DFT results

MACE-MPA-0 (machine-learned potential) predicts that a neutral missing O atom (site 2 of 6) in monoclinic Mg₅O₆Zn (Cm) (36 atoms per supercell, pure elements as reference) has a formation energy of 6.8 eV.
LDA gives a neutral missing S atom in rhombohedral thallium bismuth disulfide (R3̄m) (28 atoms per supercell, pure elements as reference) (remark: doubtful) a formation energy of 1.9 eV.
r2SCAN+rVV10 gives neutral Pt on the Ni site in orthorhombic NiPtSi₂ (Pmc2₁) (32 atoms per supercell, pure elements as reference) a formation energy of -0.3 eV.
As measured, ZrO2 (phase not stated) has an electron affinity of 2.5 eV. HSE06@PBE gives a (1 0 0)-oriented polar orthorhombic zirconium(IV) oxide surface (10.6-Å-thick slab) an electron affinity of 2.7 eV.